Calculated properties

amorphous SiO2 functionalized with Si-CH3 at 4.1 groups per nm², etch step (*O)2Si(CH3)2 + H2O(g) → (*O)2Si(CH3)(OH) + CH4(g) (H2O replacing CH3), cleavage of the 1.85 Å bond of the Si initially coordinated by O at 1.64 and 1.65 Å and C at 1.84 and 1.85 Å, cell area 1.45 nm² by rev-vdW-DF2//r2SCAN+rVV10 (remark: r2SCAN+rVV10 missed its lab check on barriers; may include the release of crowding strain; one patch of a glass that a learned potential made; one site of one small amorphous model) => reaction barrier measured from the adsorbed initial state 2.19 eV